{"formula": "aqueous-phase [Cr(C2O4)(OH)(H2O)3]", "case": "octahedral, quartet, ligand bound by 2 carboxyl O; ligand, in any protonation state: oxalate", "xc": "B3LYP-D4/C-PCM with no outer waters", "length of the bond between Cr and the carboxyl O of the ligand [Å]": 1.961, "chromium–hydroxide bond length [Å]": 1.872, "shortest Cr–Ow bond distance [Å]": 2.064, "largest Cr–Ow bond distance [Å]": 2.100}